{"formula": "ordered Ba0.5Sr0.5Cd", "sg": "R3m", "xc": "HISS", "calculated VBM–CBM gap [eV]": 0.0}
{"formula": "ordered Cd0.2Zn0.8O", "sg": "I-4m2", "case": "point defect Ga_Cd, 1-in-5 replacement", "xc": "LDA", "calculated widest band gap in the vicinity of the Fermi level [eV]": 0.274, "calculated gap between the highest occupied and lowest unoccupied levels [eV]": 0.000}
{"formula": "BaSrPBr(11-20)", "sg": "R3m", "case": "9.0 Å thin film", "xc": "HSE06", "surface energy σ [J/m^2]": 0.6}
{"formula": "Sb2Te3", "sg": "P-3m1", "case": "2D sheet, 3L", "xc": "optB88-vdW", "ionization potential [eV]": 5.1}
{"formula": "CoPtNi2", "sg": "I-4m2", "case": "neutral point defect Ni_Pt, 32-atom supercell, elemental reference states", "xc": "PET-OMat-S (machine-learned potential)", "formation energy E_f [eV]": 0.4}
{"formula": "MgAs2O6(11-20)", "sg": "P-31m", "case": "9.6 Å thin film", "xc": "HSEsol", "electron affinity [eV]": 4.9}
{"formula": "MoSi2-type Ti2Pd", "case": "point defect W_Pd, 1-in-9 replacement", "xc": "HISS", "average DOS within approximately ±0.4 eV of the Fermi level [states/eV per atom]": 0.497}
{"formula": "Hf4Ta3C7", "sg": "C2/m", "xc": "SCAN", "remark": "doubtful: it includes the strain energy of another functional's geometry", "ΔE_f [eV/atom]": -0.9}
{"formula": "ZrTi3Nb3(010)", "sg": "P21/m", "case": "11.8 Å thin film", "xc": "r2SCAN", "nearest-neighbor distance averaged over all atoms [angstrom]": 2.684, "film thickness (nucleus to nucleus) [angstrom]": 9.681, "separation of the closest pair of atoms [angstrom]": 2.522}
{"formula": "Au3InGaSb", "sg": "P21/m", "xc": "rev-vdW-DF2", "remark": "doubtful: it includes the strain energy of another functional's geometry", "ΔE_f [eV/atom]": -0.1}
{"formula": "W3S4Te2", "sg": "Cm", "case": "2D sheet, 2L", "xc": "rev-vdW-DF2", "remark": "doubtful", "electron affinity [eV]": 3.2}
{"formula": "La3YGa4", "sg": "P4/mmm", "case": "neutral point defect C_i, supercell size: 32 atoms", "xc": "r²SCAN+SOC", "average DOS within approximately ±0.4 eV of the Fermi level [states/eV per atom]": 0.557}
{"formula": "ordered W0.5Mo0.5Te2", "sg": "Cmm2", "case": "2D sheet, 3L", "xc": "LDA", "electron affinity [eV]": 4.0}
{"formula": "La3FeGa3Ge2(10-10)", "sg": "P-62m", "case": "12.3 Å thin film", "xc": "r²SCAN+rVV10", "vacuum work function [eV]": 2.9}
{"formula": "PdSnSe4", "sg": "C2/m", "case": "neutral point defect Sn_Se (next to 1 Pd and 2 Sn), 36-atom supercell, elemental reference states", "xc": "r²SCAN+D3(BJ)", "formation energy E_f [eV]": 1.1}
{"formula": "CoO(10-10)", "sg": "P63mc", "case": "11.7 Å thin film", "xc": "r2SCAN", "remark": "not the ground state", "net spin moment [μB/atom]": 1.4}
{"formula": "IrAg8", "sg": "I4/mmm", "case": "neutral Ag vacancy (next to 11 Ag and 1 Ir), 27-atom cell", "xc": "r2SCAN", "average DOS within approximately ±0.4 eV of the Fermi level [states/eV per atom]": 0.454}
{"formula": "Hf2CrSi2(100)", "sg": "P4/mbm", "case": "16.0 Å thin film", "xc": "SevenNet-0 (machine-learned potential)", "surface energy σ [J/m^2]": 2.5}
{"formula": "Mn5Ga6", "sg": "Immm", "xc": "PBEsol", "longitudinal wave speed c_L in a polycrystal [km/s]": 4.937, "polycrystalline transverse sound velocity [km/s]": 2.466, "Debye temperature from elastic wave velocities [K]": 347.5}
{"formula": "AgIr2Cu21", "sg": "P2/m", "xc": "PBEsol", "average distance from Ag to its 12 nearest neighbors [angstrom]": 2.619, "average distance from Ir to its 12 nearest neighbors [angstrom]": 2.599}
{"formula": "Mg3MoN4", "sg": "Pmn21", "case": "Ag substituting for Mg (site 1 of 2), 1 in 12", "xc": "HSE06", "calculated widest band gap in the vicinity of the Fermi level [eV]": 2.682, "calculated gap between the highest occupied and lowest unoccupied levels [eV]": 0.980, "net spin magnetisation per cell [μB]": 1, "highest spin moment of any atom [μB]": 0.253}
{"formula": "TaNb6In", "sg": "Pm-3", "case": "neutral point defect N_i, supercell size: 32 atoms", "xc": "r2SCAN", "maximum atomic displacement in the host lattice [angstrom]": 0.327}
{"formula": "ordered Cd0.875Zn0.125S", "sg": "Imm2", "case": "neutral point defect V_Cd (site 2 of 4), supercell size: 32 atoms", "xc": "PBEsol", "remark": "doubtful: the moment doesn't fit the electron count, so bands are partly filled on this k-mesh", "net spin magnetisation per cell [μB]": 1.363, "highest spin moment of any atom [μB]": 0.124}
{"formula": "Ti2NbMo5", "sg": "I4/mmm", "case": "neutral Mo-on-Nb antisite, 32-atom cell, from the pure elements", "xc": "r²SCAN+D3(BJ)-ATM", "formation energy E_f [eV]": -0.1}
{"formula": "TiVO4(110)", "sg": "I41md", "case": "11.4 Å thin film", "xc": "HSE06", "electron affinity [eV]": 5.2}
{"formula": "Pt5Al(010)", "sg": "Cmmm", "case": "5.8 Å thin film", "xc": "PBEsol", "vacuum work function [eV]": 5.5}
{"formula": "VMo2", "sg": "Cmcm", "xc": "r²SCAN+D3(BJ)", "V/N [A^3/atom]": 15}
{"formula": "Fe5Ir4", "sg": "I4/mmm", "xc": "r2SCAN", "remark": "not the ground state", "V/N [A^3/atom]": 13}
{"formula": "Ca2Ir2O7", "sg": "I41/amd", "case": "N substituting for O (next to 2 Ir), 1 in 28", "xc": "r²SCAN+D3(BJ)-ATM", "average DOS within approximately ±0.4 eV of the Fermi level [states/eV per atom]": 0.590}
{"formula": "Ca2GeTe3", "sg": "Immm", "xc": "LDA", "compression modulus [GPa]": 48}
{"formula": "L12 TaCo3", "sg": "Pm-3m", "xc": "LDA", "average DOS within approximately ±0.4 eV of the Fermi level [states/eV per atom]": 1.119}
{"formula": "B2 LaTl", "case": "neutral point defect B_i, supercell size: 32 atoms", "xc": "HSE06", "average DOS within approximately ±0.4 eV of the Fermi level [states/eV per atom]": 0.589}